DFT results

Task: estimate the PBEsol result for wurtzite ZnO doped with 8.33% Ca on the cation sites ((0001) film, +2% epitaxial strain, one Zn44Ca4O48 SQS supercell) (remark: the same calculation in r2SCAN+rVV10 missed its lab check).
Answer: optical permittivity perpendicular to c 4.91 and optical permittivity along c 4.93

Q: What does LDA give for (Zn, W)-codoped w-AlN with Zn on 6.25% and W on 2.08% of cation sites (zero stress, one Al44Zn3WN48 special quasirandom structure (SQS)) (remark: the same calculation in r2SCAN+rVV10 missed its lab check)?
A: The optical permittivity perpendicular to c is 4.75 and the optical permittivity along c is 5.08.

Task: estimate the PBEsol result for wurtzite Al0.75Sc0.25N doped with 8.33% Gd on the cation sites (zero stress, one Al32Sc12Gd4N48 special quasirandom structure (SQS)) (remark: the same calculation in r2SCAN+rVV10 missed its lab check).
Answer: optical permittivity perpendicular to c 5.56 and optical permittivity along c 5.80

Task: estimate the LDA result for wurtzite GaN with Ca on 8.33% of the cation sites and Ti on 8.33% of the cation sites ((0001) film at -2% biaxial strain, one quasi-random Ga40Ca4Ti4N48 cell) (remark: the same calculation in r2SCAN+rVV10 missed its lab check).
Answer: optical permittivity perpendicular to c 6.06 and optical permittivity along c 6.45

Q: What does r2SCAN give for wurtzite ZnO doped with 16.7% Ca on the cation sites (zero stress, one Zn40Ca8O48 special quasirandom structure (SQS)) (remark: the same calculation in r2SCAN+rVV10 missed its lab check)?
A: The optical permittivity perpendicular to c is 4.02 and the optical permittivity along c is 4.06.

Task: estimate the HSE06 result for (Zn, Hf)-codoped w-Al0.67Sc0.33N with Zn on 4.17% and Hf on 4.17% of cation sites (zero stress, one Al28Sc16Hf2Zn2N48 special quasirandom structure (SQS)) (remark: the same calculation in r2SCAN+rVV10 missed its lab check).
Answer: optical permittivity perpendicular to c 4.89 and optical permittivity along c 5.15

Task: estimate the LDA result for wurtzite AlN with Mg on 16.7% of the cation sites and Si on 16.7% of the cation sites ((0001) film at +1% biaxial strain, one quasi-random Al32Mg8Si8N48 cell) (remark: the same calculation in r2SCAN+rVV10 missed its lab check).
Answer: optical permittivity perpendicular to c 4.54 and optical permittivity along c 4.73

Task: estimate the PBEsol result for (Ca, Ta)-codoped w-AlN with Ca on 25% and Ta on 12.5% of cation sites (zero stress, one Al30Ca12Ta6N48 special quasirandom structure (SQS)) (remark: the same calculation in r2SCAN+rVV10 missed its lab check).
Answer: optical permittivity perpendicular to c 5.58 and optical permittivity along c 5.82

Task: estimate the LDA result for wurtzite Al0.75Sc0.25N with Hf on 6.25% of the cation sites and compensating vacancies on 2.08% of the cation sites ((0001) film at -3% biaxial strain, one quasi-random Al32Sc12Hf3N48 cell) (remark: the same calculation in r2SCAN+rVV10 missed its lab check).
Answer: optical permittivity perpendicular to c 5.38 and optical permittivity along c 5.69

Task: estimate the r2SCAN result for wurtzite Al0.75Sc0.25N doped with 8.33% Ga on the cation sites ((0001) film, 0% epitaxial strain, one Al32Sc12Ga4N48 SQS supercell) (remark: the same calculation in r2SCAN+rVV10 missed its lab check).
Answer: optical permittivity perpendicular to c 4.86 and optical permittivity along c 5.07

Q: What does r2SCAN give for (Mg, Hf)-codoped w-AlN with Mg on 16.7% and Hf on 16.7% of cation sites ((0001) film, +2% epitaxial strain, one Al32Mg8Hf8N48 SQS supercell) (remark: the same calculation in r2SCAN+rVV10 missed its lab check)?
A: The optical permittivity perpendicular to c is 4.78 and the optical permittivity along c is 5.04.

Q: What does r2SCAN give for wurtzite AlN doped with 41.7% Sc on the cation sites (zero stress, one Al28Sc20N48 special quasirandom structure (SQS)) (remark: the same calculation in r2SCAN+rVV10 missed its lab check)?
A: The optical permittivity perpendicular to c is 5.12 and the optical permittivity along c is 5.38.